First-principles data

Within PBEsol, CdSnGe$_2$O$_6$ (space group C2/c, #15) is found to have a cell parameter a of 10.63 Å, a lattice parameter b of 10.01 Å, a c of 5.370 Å, a density ρ of 5.598 g/cm³, a mean nearest-neighbour (NN) spacing of 1.837 Å and a conventional-cell β of 101.2 degrees.

Within r2SCAN, Se$_{Te}$ in Ni$_5$InTe (space group P4/mmm, #123) (substitution level 1/4) is found to have a cell parameter a of 3.731 Å, a c of 6.913 Å, a ⟨d$_{NN}$⟩ (dopant site, 8-fold coordination) of 2.419 Å and a ΔV/V (per-atom volumes) of -1.568 %.